Computed values

r²SCAN+D3(BJ) predicts that C$_{2}$H$_{4}$N$_{2}$Te$_{2}$ in P2$_{1}$/c (remark: doubtful) has a hole mass (harmonic mean over directions) of 1.046 m_e.
GGA-PBEsol predicts that FeMn$_{3}$Pd$_{3}$ in P1 has a lattice constant a of 2.677 Å, a lattice constant b of 4.551 Å, a lattice constant c of 7.928 Å, a density of 9.738 g/cm³ and a mean distance to the nearest neighbour of 2.534 Å.
GGA-PBEsol predicts that Au$_{4}$Ga$_{3}$Zr$_{2}$ in C2/m (remark: doubtful: it relaxed to a cell whose proportions differ from the given one's by over 8%) has a volume of 18 Å³/atom.
HSE06+D3 predicts that C3H2F6O4S2 in P21 has a calculated smallest direct gap of 7.242 eV.
r²SCAN gives N$_{7}$Nb$_{2}$Ti$_{3}$V$_{2}$ in R3m (under an applied pressure of 5 GPa) a lattice constant a of 2.982 Å, a lattice constant c of 51.66 Å, a density of 6.628 g/cm³, a mean distance to the nearest neighbour of 2.097 Å, a shortest distance from Nb to its first shell of neighbours of 2.184 Å and a longest distance from Nb to its first shell of neighbours of 2.201 Å.
GGA-PBEsol predicts that Cu$_{2}$S$_{4}$SnZn in I$\bar{4}$ (-3.6% strain along [110], no Poisson relaxation) has a calculated smallest direct gap of 0.196 eV.
r²SCAN predicts that Ba$_{2}$O$_{6}$SeZn in R$\bar{3}$m (remark: doubtful) has a hole mass (harmonic mean over directions) of 2.096 m_e.
PET-OMAD-S (machine-learned potential) predicts that Pd$_{5}$SbTl in P4/mmm has a volume of 17 Å³/atom.
MACE-MPA-0 (machine-learned potential) gives BaCr$_{2}$O$_{5}$ in Pmmn (+3% [001] uniaxial strain) (remark: doubtful: this method may have relaxed the cell to another structure than the given one) a volume of 15 Å³/atom.
rev-vdW-DF2 gives S in P4$_{1}$2$_{1}$2 (under an applied pressure of 4 GPa) (remark: doubtful) a density of states within about 0.2 eV of the Fermi level of 0.478 states/eV per atom.
HSE06 gives HfNi$_{2}$Si$_{2}$Ti in R3m a volume of 15 Å³/atom.
rigid-ion Morse (force field) gives BaO$_{9}$Sr$_{2}$Ti$_{3}$ in P$\bar{3}$m1 (+2.4% (0001) biaxial strain) a volume of 13 Å³/atom.
PET-MAD-S 1.6+D3(BJ) (machine-learned potential) predicts that S$_{6}$SnZr$_{2}$ in P$\bar{3}$m1 (-1.2% (0001) biaxial strain) has an energy relative to the unstrained cell of 3.328 meV/atom and a mean in-plane stress, positive in tension of -1.975 GPa.
revTPSS predicts that rocksalt SSn has a formation energy of -0.5 eV/atom. As measured, SSn (Pnma) has a formation enthalpy of -100 kJ/mol (298 K).
WC predicts that HfO$_{6}$Pb$_{2}$Ti in P4/mmm has a volume of 13 Å³/atom.
HSE06 gives Al$_{2}$Ti$_{5}$W in P$\bar{4}$m2 (remark: doubtful) a formation energy of -0.2 eV/atom.
HSE06 predicts that Al$_{3}$Hf$_{3}$NiPt$_{2}$ in P$\bar{6}$2m (+2.4% strain along [0001], no Poisson relaxation) has a density of states within about 0.2 eV of the Fermi level of 0.257 states/eV per atom.
PET-OMat-S+D3(BJ) (machine-learned potential) predicts that NaAlSe2 in I-42d (remark: doubtful: it relaxed to a cell whose proportions differ from the given one's by over 8%; without LO-TO splitting) has a highest zone-center phonon of 384 cm-1.
PET-OMat-S (machine-learned potential) predicts that GeSi in P$\bar{4}$m2 (+1.5% (100) biaxial strain) has an energy relative to the unstrained cell of 4.964 meV/atom and a mean in-plane stress, positive in tension of 2.396 GPa.
r²SCAN predicts that LuMn$_{2}$Sn$_{2}$ in I4/mmm (remark: not the ground state) has a density of states within about 0.2 eV of the Fermi level of 0.650 states/eV per atom and a largest spin moment on one atom of 3.854 μB.
PET-OMat-S (machine-learned potential) gives Hf$_{2}$NiPt in P2$_{1}$/m (remark: without LO-TO splitting) a highest zone-center phonon of 187 cm-1.
PBEsol+DMFT predicts that AlCo$_{5}$ in P$\bar{6}$2m (under an applied pressure of 2 GPa) has a largest lasting moment of a d shell in the paramagnet of 0.592 μB, a largest instantaneous moment of a d shell of 1.526 μB and a mass enhancement of the quasiparticles of 1.914.
r²SCAN predicts that CaIrO$_{3}$ in P6$_{3}$22 (+1.5% (0001) biaxial strain) has a strain normal to the (0001) plane of -0.813 %.
LAK predicts that MgSb$_{2}$ in Cmce (remark: doubtful) has a density of states within about 0.4 eV of the Fermi level of 0.086 states/eV per atom.
GGA-PBEsol gives Cd$_{2}$CoNPt in P4/mmm a volume of 15 Å³/atom.
SCAN predicts that antiperovskite AlCLu$_{3}$ (lattice fixed to that of Lu$_{3}$TlC) has a density of states within about 0.2 eV of the Fermi level of 0.136 states/eV per atom.
r²SCAN predicts that Ag$_{2}$Ba$_{2}$HfSSe$_{4}$ in Cm has a hole mass (harmonic mean over directions) of 0.384 m_e.
GGA-PBEsol gives Ti2Fe2Rh2InAl in P-4m2 a bulk modulus of 205 GPa.
r²SCAN predicts that CMoSiZr in R3m (under an applied pressure of 3 GPa) has a volume of 14 Å³/atom.
LDA predicts that In2Fe2STe3 in P3m1 has a density of states within about 0.2 eV of the Fermi level of 0.591 states/eV per atom, a spin polarisation near the Fermi level of -0.62 % and a largest spin moment on one atom of 2.059 μB.
optPBE-vdW predicts that HgTe in F$\bar{4}$3m has an energy relative to the P63/mmc structure of -136.2 meV/atom.
r²SCAN gives Cs$_{3}$FH$_{2}$ in Cmcm a formation energy of -1.1 eV/atom.